Crystal & Case & Theory & Remark & Total adsorption energy of the two co-adsorbed reactants (negative for exothermic adsorption) [eV] & Relative energy of the separated products (separated reactants = 0) [eV] & Adsorbed product complex energy with respect to the isolated reactants [eV] & E(both gaseous products desorbed) − E(both adsorbed) [eV] \\
\hline
hydroxylated (101) face of α-cristobalite (SiO$_{2}$) bearing 4.9 Q³ silanols per nm² & etch step (*O)SiF2(CH3) + HF(g) + H2O(g) → *OH + H2O(g) + SiF3(CH3)(g) (HF breaking the last Si-O back bond, with H2O as the proton's relay), simulation box with 1.63 nm² in-plane area & HSE06-D3(BJ)//r2SCAN+rVV10 & not checked against measurements & -1.37 & 0.06 & -0.97 & 1.03 \\